Calculated properties

* manganese distannide (MnSn2) [I4/mcm]: HSE06 electronic density of states near the Fermi level (within about 0.4 eV) 0.448 states/eV per atom, degree of spin polarisation around E_F -20.21 %, maximum atom-resolved spin moment 4.285 μB [observed: ordered moment 2.3 μB (tetragonal, for Mn, neutron diffraction)]
* Mg12RhIn3 [P4/mmm]: LAK electronic density of states near the Fermi level (within about 0.4 eV) 0.406 states/eV per atom
* indium bismuthide (InBi) [P4/nmm]: LDA electronic density of states near the Fermi level (within about 0.4 eV) 0.351 states/eV per atom
* Mg2In9Ga [P4/mmm]: LDA (VWN) electronic density of states near the Fermi level (within about 0.4 eV) 0.474 states/eV per atom
* Hf3InN [Cmcm]: PBEsol electronic density of states near the Fermi level (within about 0.4 eV) 0.501 states/eV per atom
* ZrGaAl [Pnma]: MS1 electronic density of states near the Fermi level (within about 0.4 eV) 0.283 states/eV per atom
* Mg2Ni3In3 [P63/mcm], neutral H interstitial, 32-atom cell: v2-sregTM electronic density of states near the Fermi level (within about 0.4 eV) 0.350 states/eV per atom
* ScAl2Si [P4/mmm], Sn_Al center, on 1 of 16 sublattice sites: PBEsol electronic density of states near the Fermi level (within about 0.4 eV) 0.402 states/eV per atom
* Ca2Zn7Al [P-4m2]: LDA electronic density of states near the Fermi level (within about 0.4 eV) 0.471 states/eV per atom
* NbTi3O8 [Pmm2]: HISS electronic density of states near the Fermi level (within about 0.4 eV) 0.232 states/eV per atom
* palladium monotelluride (PdTe) [R3m], Bi_Te center, 16.7% Bi doping: r²SCAN electronic density of states near the Fermi level (within about 0.4 eV) 0.376 states/eV per atom
* Au2Ag7 [P-62m], Pt_Ag center (11-fold site), on 1 of 21 sublattice sites: vdW-DF2 electronic density of states near the Fermi level (within about 0.4 eV) 0.283 states/eV per atom
* Sn2Si3Ge2C [Pm]: PBEsol electronic density of states near the Fermi level (within about 0.4 eV) 0.175 states/eV per atom, energy of mixing ΔE_mix (reference states: Sn2Ge5C and Sn2Si5C, both in space group Pm) -19.46 meV per atom
* Ti2AlC MAX phase [P63/mmc], Sc_Ti center, 25% Sc doping: r²SCAN electronic density of states near the Fermi level (within about 0.4 eV) 0.453 states/eV per atom
* Sc3RhNi2Si2Ge [Pm]: r²SCAN electronic density of states near the Fermi level (within about 0.4 eV) 0.478 states/eV per atom, energy of mixing ΔE_mix (reference states: Sc3RhNi2Ge3 and Sc3RhNi2Si3, both in space group Amm2) -11.92 meV per atom
* Cu2GeSSe2 [Cm], Sb substituting for Ge, 1 in 5: PBEsol electronic density of states near the Fermi level (within about 0.4 eV) 0.279 states/eV per atom
* Hf3Ge2 [P4/mbm], Au_Hf center (6-fold site), on 1 of 18 sublattice sites: r²SCAN electronic density of states near the Fermi level (within about 0.4 eV) 0.536 states/eV per atom
* Sc8Se7N [Fmmm], close pair: HSE06 electronic density of states near the Fermi level (within about 0.4 eV) 0.455 states/eV per atom
* Sr3Ni3Ga4 [R3m]: vdW-DF-cx (remark: doubtful: the average over energy may be far from the value at the Fermi level itself, and can even change the other way) electronic density of states near the Fermi level (within about 0.4 eV) 0.522 states/eV per atom
* Ta3WS6Se2 [Imm2], neutral V_Se center, 24 atoms per supercell: HISS electronic density of states near the Fermi level (within about 0.4 eV) 0.256 states/eV per atom
* Pd5Ag2Te [I4mm]: r²SCAN+D3(BJ) electronic density of states near the Fermi level (within about 0.4 eV) 0.419 states/eV per atom
* NbW3Si8 [P4/mmm], Sb_Si center (site 4 of 4), on 1 of 32 sublattice sites: r²SCAN+SOC electronic density of states near the Fermi level (within about 0.4 eV) 0.181 states/eV per atom
* RuPt14Pd [P4/mmm], neutral Pd-on-Pt antisite (site 5 of 5), 32-atom cell: GAM electronic density of states near the Fermi level (within about 0.4 eV) 1.568 states/eV per atom
* HfFeCo4 [F-43m]: PBEsol electronic density of states near the Fermi level (within about 0.4 eV) 1.218 states/eV per atom, degree of spin polarisation around E_F -60.51 %, maximum atom-resolved spin moment 2.763 μB
* Y2Ir4GeSi3 [P-4m2]: r²SCAN+SOC electronic density of states near the Fermi level (within about 0.4 eV) 0.420 states/eV per atom
* manganese aluminum (MnAl) [P4/mmm]: PBEsol electronic density of states near the Fermi level (within about 0.4 eV) 0.595 states/eV per atom, degree of spin polarisation around E_F -39.59 %, maximum atom-resolved spin moment 2.317 μB [observed: MnAl (τ, P4/mmm): ordered moment 1.94 μB (for Mn)]
* HfPdCu [P4/nmm], neutral Pd_Hf center, 24 atoms per supercell: r²SCAN+D3(BJ)-ATM electronic density of states near the Fermi level (within about 0.4 eV) 0.443 states/eV per atom
* CuFe4NiO8 [C2/m], Mn_Fe center (4-fold site), 12.5% Mn doping: PBEsol (remark: doubtful: the moment doesn't fit the electron count, so bands are partly filled on this k-mesh) electronic density of states near the Fermi level (within about 0.4 eV) 0.675 states/eV per atom, degree of spin polarisation around E_F -39.58 %, net spin magnetisation per cell 17.6 μB, maximum atom-resolved spin moment 3.282 μB
* SrAgIn2 [Cmcm], neutral V_Sr center, 32 atoms per supercell: HSE06 electronic density of states near the Fermi level (within about 0.4 eV) 0.348 states/eV per atom
* La2AlSi [Amm2], neutral La vacancy (next to 3 Al and 4 Si), 48-atom cell: HSE06 electronic density of states near the Fermi level (within about 0.4 eV) 0.622 states/eV per atom
* Fe3Pt2Pd2Ni3 [P4mm]: r²SCAN electronic density of states near the Fermi level (within about 0.4 eV) 0.794 states/eV per atom, degree of spin polarisation around E_F -58.77 %, maximum atom-resolved spin moment 3.195 μB
* ZrTi5C6 [C2/m], P substituting for C (site 1 of 2), 1 in 18: PBEsol electronic density of states near the Fermi level (within about 0.4 eV) 0.186 states/eV per atom